compound  system  functional  remark  result
C2/m β-Ga2O3 as a free-standing (100) film of 6 cation layers  indexed on a 12.2 × 3.0 × 5.8 Å cell, 2×1 cell, bare, doped with 1 Si for Ga and 1 N for O per 35 Å² cell, dopants in the second cation layer  r2SCAN+rVV10  not checked against measurements  mean Si ECoN 4.0; mean Si–ligand bond length 1.685 Å; average net Bader charge per Si atom 3.18 e; average number of cations coordinated to N 4; mean N–ligand bond length 1.940 Å; average net Bader charge per N atom -1.89 e
unsupported 6-cation-layer (111) slab cleaved from ferroelectric o-Hf0.5Zr0.5O2 (Pca21)  polar axis c, Hf and Zr in alternate planes, 1×2 cell, with 2 × (OH⁻ added on the positive face and H⁺ added on the negative face), doped with 1 Si for Hf per 91 Å² cell, dopants in the outermost cation layer at the polarization's negative face  r2SCAN+rVV10  not checked against measurements  mean Si ECoN 4.0; mean Si–ligand bond length 1.650 Å; average net Bader charge per Si atom 3.19 e; average change in host bond vectors far from the dopant sites 0.00 Å